Simulation summary

We ran HSE06 on AgCsS3 (space group C2/c) and found that its effective mass of electrons is 0.55 m_e.
When Cu3AsS4 (space group Fmm2) is calculated with WC, the average DOS within approximately ±0.4 eV of the Fermi level is 0.209 states/eV per atom.